When hexagonal PtAu in P-6m2, hexagonal is calculated with MS2, the density of states within about 0.2 eV of the Fermi level is 0.511 states/eV per atom and the mean Fermi velocity is 7.242 10⁵ m/s.